We ran transition-state theory on RPBE with r2SCAN+rVV10's prefactor on F/Al(110) (single adatom) (remark: the same calculation in r2SCAN+rVV10 missed its lab check on barriers) and found that its jump rate per path along the easiest diffusion direction at 25 °C is 4.9e+07 s⁻¹, its jump rate per path along the easiest diffusion direction at 100 °C is 4.3e+08 s⁻¹, its jump rate per path along the easiest diffusion direction at 250 °C is 5.2e+09 s⁻¹ and its jump rate per path along the easiest diffusion direction at 400 °C is 2.1e+10 s⁻¹.
When Nb/Rh(100) (single adatom) is calculated with transition-state theory on r2SCAN+rVV10 (remark: this method missed its lab check on barriers; the adatom is metastable, as it's lower once it enters or rearranges the surface; the program warned about an electronic state), the jump rate per path along the easiest diffusion direction at 25 °C is 1.3e-06 s⁻¹, the jump rate per path along the easiest diffusion direction at 100 °C is 0.0059 s⁻¹, the jump rate per path along the easiest diffusion direction at 250 °C is 90 s⁻¹ and the jump rate per path along the easiest diffusion direction at 400 °C is 19000 s⁻¹.
When one Ta adatom on a single-layer h-BN sheet is calculated with transition-state theory on r2SCAN+rVV10 (remark: this method missed its lab check on barriers; assumes that the spin changes freely along the path; functionals disagree on its spin), the jump rate per path along the easiest diffusion direction at 25 °C is 4.1e+08 s⁻¹, the jump rate per path along the easiest diffusion direction at 100 °C is 1.7e+09 s⁻¹, the jump rate per path along the easiest diffusion direction at 250 °C is 8.5e+09 s⁻¹ and the jump rate per path along the easiest diffusion direction at 400 °C is 2.1e+10 s⁻¹.
We ran transition-state theory on r2SCAN+rVV10 on a single Co adatom on Cu(111) with Sb in a quarter of its top layer (remark: not checked against measurements; the added element's arrangement is assumed) and found that its jump rate per path along the easiest diffusion direction at 25 °C is 9.3e+06 s⁻¹, its jump rate per path along the easiest diffusion direction at 100 °C is 1.1e+08 s⁻¹, its jump rate per path along the easiest diffusion direction at 250 °C is 1.9e+09 s⁻¹ and its jump rate per path along the easiest diffusion direction at 400 °C is 9.4e+09 s⁻¹.
We ran transition-state theory on r2SCAN+rVV10 on an isolated Ag adatom on W(110) under 3% biaxial tensile strain (remark: not checked against measurements) and found that its jump rate per path along the easiest diffusion direction at 25 °C is 7.9e+07 s⁻¹, its jump rate per path along the easiest diffusion direction at 100 °C is 4.6e+08 s⁻¹, its jump rate per path along the easiest diffusion direction at 250 °C is 3.5e+09 s⁻¹ and its jump rate per path along the easiest diffusion direction at 400 °C is 1.1e+10 s⁻¹.
We ran transition-state theory on r2SCAN+rVV10 on a single Ti adatom on diamond(111) with one H on each top C atom (remark: this method missed its lab check on barriers; a barrier under about 0.01 eV isn't resolved; the prefactor is assumed, and may be tenfold off; only a scale, as the barrier is under 3 kT) and found that its jump rate per path along the easiest diffusion direction at 25 °C is 5.5e+12 s⁻¹, its jump rate per path along the easiest diffusion direction at 100 °C is 7.1e+12 s⁻¹, its jump rate per path along the easiest diffusion direction at 250 °C is 1e+13 s⁻¹ and its jump rate per path along the easiest diffusion direction at 400 °C is 1.3e+13 s⁻¹.
We ran transition-state theory on PBEsol with r2SCAN+rVV10's prefactor on a single Pt adatom on Au(100) (remark: the same calculation in r2SCAN+rVV10 missed its lab check on barriers) and found that its jump rate per path along the easiest diffusion direction at 25 °C is 2.7e-10 s⁻¹, its jump rate per path along the easiest diffusion direction at 100 °C is 7e-06 s⁻¹, its jump rate per path along the easiest diffusion direction at 250 °C is 0.75 s⁻¹ and its jump rate per path along the easiest diffusion direction at 400 °C is 460 s⁻¹.